First-principles data

| crystal | space group | system | method | calculated minimum direct band gap [eV] | direction-averaged hole mass m_h (harmonic mean) [m₀] | elastic strain energy [meV per atom] | shear stress σ_s [GPa] |
|---|---|---|---|---|---|---|---|
| orthorhombic GaAlS2Te | Pmm2, #25 | [100], [001] shear strain component = +3% | DFT-HSE06 | 3.305 | 2.058 | 1.646 | 0.679 |